Calculated properties

- HgMoAs2Se2 [P3m1]: r2SCAN+rVV10 incompressibility 37 GPa
- ScRe2B4 [Immm]: r2SCAN meta-GGA G-modulus 204 GPa, Young's modulus 494 GPa